* chd adsorbed on Ir(111) precovered with 1.9 (EtCp) per nm², 1.61 nm² cell, chd: 1,3-cyclohexadiene: rev-vdW-DF2 nearest-neighbour C_ads–Ir_surf distance 2.13 angstrom, longest C-C bond length in the adsorbate 1.53 angstrom